Ta₃Cu₄ (I4/mmm, #139) by r²SCAN => volume 14.4 Å^3/atom
Cd₂BiSbO₆ (R3̄, #148) by LDA => volume 13.2 Å^3/atom